RhH(CO)4 adsorbed on Rh(111) precovered with 6.0 CO per nm², 1.01 nm² cell by RPBE//rev-vdW-DF2 (remark: the same calculation in rev-vdW-DF2 missed its lab check on clean surfaces; a ligand is bound by another atom than usual; an adsorbed state may be short-lived; it may split as it lands) => adsorption energy E_ads (negative = bound) -1.05 eV
Ti(NMe2)4 adsorbed on fluorinated rutile TiO2(110), with 5.2 terminal F and 5.2 bridging F per nm², adsorbed as the whole molecule, 0.87 per square nanometre by HSE06-D3//r2SCAN+rVV10 (remark: not checked against measurements; its spin isn't that in which it was relaxed; the gap nearly closes, so it's sensitive to the cell and method; depends on the slab's thickness; the surface is metastable, as it has a lower form; at best metastable, as a reacted form is lower in r2SCAN+rVV10) => adsorption energy (negative if bound) -1.42 eV
SiH2I2 surface species on the silicon termination of C54-TiSi2(111) with N(CH3)2 preadsorbed at an areal density of 3.7 nm⁻², cell cross-section 1.36 nm^2 by rev-vdW-DF2 (remark: this method missed its lab check on clean surfaces; it may split as it lands) => adsorption energy E_ads (negative = bound) -0.44 eV
Zr(NEtMe)4 adsorbed on hydroxylated β-Ga2O3(010), with 5.8 terminal OH and 5.8 bridging OH per nm², adsorbed as the whole molecule, 0.49 per square nanometre by rev-vdW-DF2//r2SCAN+rVV10 (remark: not checked against measurements; at best metastable, as a reacted form is lower in r2SCAN+rVV10) => adsorption energy (negative if bound) -1.37 eV